First-principles data

r²SCAN+rVV10 run on polar orthorhombic (Pca21) Hf0.5Zr0.5O2 with Mg on 6.25% of the cation sites and compensating vacancies on 3.12% of the O sites, (111) film at 0% biaxial strain, one quasi-random Hf15Zr15Mg2O62 cell, uniform polarization reversal through the tetragonal structure (remark: not checked against measurements; the tetragonal structure is distorted) finished: ferroelectric switching barrier = 32.7 meV per formula unit, end-point energy difference of the switching path (final minus initial) at fixed dopant arrangement = 6.2 meV per formula unit, half of the polarisation reversal 2P_s along the c-axis = 45.5 μC/cm², projection of the spontaneous electric polarisation onto the film normal = 26.5 μC/cm²
LDA run on GaN (wurtzite), Be content 4.17% and Hf content 4.17% of cation sites, no applied stress, one quasirandom Ga₄₄Be₂Hf₂N₄₈ supercell, lowest-energy route found for polarity inversion of 48 f.u., path unconstrained (remark: not checked against measurements) finished: ferroelectric switching barrier = 114.9 meV per formula unit
r²SCAN+rVV10 run on HfO₂ (Pca2₁) doped with Ti at 6.25% of the cation sublattice, biaxially strained (+1%) (001) film, single Hf₃₀Ti₂O₆₄ SQS, coherent polarization reversal, O-crossing path through Pbcm (cation planes traversed) (remark: not checked against measurements) finished: ferroelectric switching barrier = 159.6 meV per formula unit, end-point energy difference of the switching path (final minus initial) at fixed dopant arrangement = 0.1 meV per formula unit, half of the polarisation reversal 2P_s along the c-axis = 71.3 μC/cm²
LDA run on polar Pca2₁ phase of HfO₂ with 6.25 cat.% Y and compensating vacancies on 1.56% of O sites, film orientation (111), biaxial strain -1%, one Hf₃₀Y₂O₆₃ SQS, switching path: uniform, polar ↔ spacer layer swap (remark: not checked against measurements) finished: ferroelectric switching barrier = 59.2 meV per formula unit, end-point energy difference of the switching path (final minus initial) at fixed dopant arrangement = 19.3 meV per formula unit, half of the polarisation reversal 2P_s along the c-axis = 54.1 μC/cm²
r2SCAN run on polar orthorhombic (Pca21) ZrO2, (011) film at 0% biaxial strain, lowest unconstrained path found for polarization reversal in 32 formula units (remark: not checked against measurements) finished: ferroelectric switching barrier = 41.6 meV per formula unit
r²SCAN+rVV10 run on polar orthorhombic (Pca21) HfO2 with Gd on 6.25% of the cation sites and compensating vacancies on 1.56% of the O sites, (111) film at -2% biaxial strain, one quasi-random Hf30Gd2O63 cell, uniform polarization reversal through the tetragonal structure (remark: not checked against measurements) finished: ferroelectric switching barrier = 61.5 meV per formula unit, end-point energy difference of the switching path (final minus initial) at fixed dopant arrangement = 28.5 meV per formula unit, half of the polarisation reversal 2P_s along the c-axis = 52.1 μC/cm², projection of the spontaneous electric polarisation onto the film normal = 31.1 μC/cm²
PBEsol run on AlN (wurtzite), Li content 8.33% and Ta content 8.33% of cation sites, no applied stress, one quasirandom Al₄₀Li₄Ta₄N₄₈ supercell, lowest-energy route found for polarity inversion of 48 f.u., path unconstrained (remark: not checked against measurements) finished: ferroelectric switching barrier = 57.5 meV per formula unit
r²SCAN+rVV10 run on GaN (wurtzite), Zn content 8.33% and Sn content 8.33% of cation sites, cell relaxed to zero stress, single Ga₄₀Zn₄Sn₄N₄₈ SQS, all units switched together via the layered hexagonal phase (remark: not checked against measurements) finished: ferroelectric switching barrier = 422.8 meV per formula unit, end-point energy difference of the switching path (final minus initial) at fixed dopant arrangement = 1.3 meV per formula unit, half of the polarisation reversal 2P_s along the c-axis = 130.7 μC/cm²
HSE06 on r²SCAN+rVV10 geometries run on wurtzite BeO with 41.7% Zn on the cation sublattice, cell relaxed to zero stress, single Be₂₈Zn₂₀O₄₈ SQS, all units switched together via the layered hexagonal phase (remark: not checked against measurements) finished: ferroelectric switching barrier = 236.4 meV per formula unit
PBEsol run on wurtzite GaN with Be on 8.33% of the cation sites and Ti on 8.33% of the cation sites, stress-free, one quasi-random Ga40Be4Ti4N48 cell, lowest unconstrained path found for polarization reversal in 48 formula units (remark: not checked against measurements) finished: ferroelectric switching barrier = 95.3 meV per formula unit
PBEsol run on wurtzite GaN with 33.3% Lu on the cation sublattice, (0001) layer, +2% biaxial strain, one quasi-random Ga₃₂Lu₁₆N₄₈ structure, lowest polarization-inversion path found with no constraint on the path, 48 formula units (remark: not checked against measurements) finished: ferroelectric switching barrier = 63.0 meV per formula unit
LDA run on polar orthorhombic (Pca21) HfO₂ with N on 3.12% of the anion sites and H on 3.12% of the anion sites, unstressed, Hf₃₂O₆₀N₂H₂ simulation cell, polarization switching of 32 f.u. along the lowest unconstrained path identified (remark: not checked against measurements) finished: ferroelectric switching barrier = 58.6 meV per formula unit
r2SCAN run on Hf₀.₅Zr₀.₅O₂ (Pca2₁) doped with Ce at 12.5% of the cation sublattice, film orientation (001), biaxial strain +2%, one Hf₁₄Zr₁₄Ce₄O₆₄ SQS, switching path: uniform, polar ↔ spacer layer swap (remark: not checked against measurements) finished: ferroelectric switching barrier = 8.5 meV per formula unit, end-point energy difference of the switching path (final minus initial) at fixed dopant arrangement = 3.7 meV per formula unit, half of the polarisation reversal 2P_s along the c-axis = 37.8 μC/cm²
r2SCAN run on polar orthorhombic (Pca21) HfO₂ with N on 1.56% of the anion sites and H on 1.56% of the anion sites, stress-free Hf₃₂O₆₂NH supercell, uniform polarization switching with interchange of the polar and nonpolar layers (remark: not checked against measurements; another path to the same state is lower) finished: ferroelectric switching barrier = 76.9 meV per formula unit
LDA run on GaN (wurtzite), Mg content 16.7% and Hf content 16.7% of cation sites, (0001) film, -2% biaxial strain, Ga₃₂Mg₈Hf₈N₄₈ SQS cell, homogeneous polarization switching via the h-BN-like structure (remark: not checked against measurements) finished: ferroelectric switching barrier = 459.6 meV per formula unit, end-point energy difference of the switching path (final minus initial) at fixed dopant arrangement = -1.5 meV per formula unit, half of the polarisation reversal 2P_s along the c-axis = 132.8 μC/cm²
r²SCAN+rVV10 run on Sr-doped polar orthorhombic (Pca2_1) HfO₂ with Sr on 3.12% of cation sites, compensating vacancies on 1.56% and uncompensated vacancies on 1.56% of the O sites, no applied stress, one quasirandom Hf₃₁SrO₆₂ supercell, lowest-energy route found for polarity inversion of 32 f.u., path unconstrained (remark: not checked against measurements; may be too high; a path that begins at a vacancy wasn't tried) finished: ferroelectric switching barrier = 54.8 meV per formula unit
r²SCAN+rVV10 run on wurtzite GaN with Ca on 12.5% of the cation sites and Sn on 12.5% of the cation sites, stress-free, one quasi-random Ga36Ca6Sn6N48 cell, lowest unconstrained path found for polarization reversal in 48 formula units (remark: not checked against measurements) finished: ferroelectric switching barrier = 83.1 meV per formula unit
PBEsol run on O-deficient orthorhombic Pca2_1 ZrO₂ with uncompensated vacancies on 1.56% of the O sites, (111) film strained -2% biaxially, Zr₃₂O₆₃ model cell, polarization reversed uniformly by way of the tetragonal structure (remark: not checked against measurements) finished: ferroelectric switching barrier = 32.0 meV per formula unit, end-point energy difference of the switching path (final minus initial) at fixed dopant arrangement = -1.7 meV per formula unit, half of the polarisation reversal 2P_s along the c-axis = 59.6 μC/cm²
LDA run on polar orthorhombic (Pca21) Hf0.5Zr0.5O2 with Al on 3.12% of the cation sites and H on 1.56% of the anion sites, stress-free, one quasi-random Zr16Hf15AlO63H cell, lowest unconstrained path found for polarization reversal in 32 formula units (remark: not checked against measurements) finished: ferroelectric switching barrier = 43.6 meV per formula unit
HSE06 on r²SCAN+rVV10 geometries run on polar o-HfO₂ co-doped on the cation sublattice with La (6.25%) and Nb (6.25%), biaxially strained (0%) (001) film, single Hf₂₈La₂Nb₂O₆₄ SQS, coherent polarization reversal, O-crossing path through Pbcm (cation planes traversed) (remark: not checked against measurements) finished: ferroelectric switching barrier = 178.4 meV per formula unit
PBEsol run on wurtzite ZnO with S on 4.17% of the anion sites, stress-free, Zn48O46S2 cell, uniform polarization reversal through the layered hexagonal structure (remark: not checked against measurements) finished: ferroelectric switching barrier = 140.4 meV per formula unit, end-point energy difference of the switching path (final minus initial) at fixed dopant arrangement = 0.0 meV per formula unit, half of the polarisation reversal 2P_s along the c-axis = 84.5 μC/cm²
r²SCAN+rVV10 run on polar orthorhombic (Pca21) HfO2 with Al on 6.25% of the cation sites and Nb on 6.25% of the cation sites, (001) film at 0% biaxial strain, one quasi-random Hf28Al2Nb2O64 cell, uniform polarization reversal through the tetragonal structure (remark: not checked against measurements; the tetragonal structure is distorted) finished: ferroelectric switching barrier = 51.1 meV per formula unit, end-point energy difference of the switching path (final minus initial) at fixed dopant arrangement = 3.1 meV per formula unit, half of the polarisation reversal 2P_s along the c-axis = 49.2 μC/cm²
HSE06 on r²SCAN+rVV10 geometries run on AlN (wurtzite), Sr content 8.33% and Zr content 8.33% of cation sites, cell relaxed to zero stress, single Al₄₀Sr₄Zr₄N₄₈ SQS, all units switched together via the layered hexagonal phase (remark: not checked against measurements) finished: ferroelectric switching barrier = 256.0 meV per formula unit
HSE06 on r²SCAN+rVV10 geometries run on polar Pca2₁ phase of HfO₂ with 6.25 cat.% Lu and compensating vacancies on 1.56% of O sites, film orientation (111), biaxial strain -2%, one Hf₃₀Lu₂O₆₃ SQS, switching path: uniform, polar ↔ spacer layer swap (remark: not checked against measurements) finished: ferroelectric switching barrier = 52.2 meV per formula unit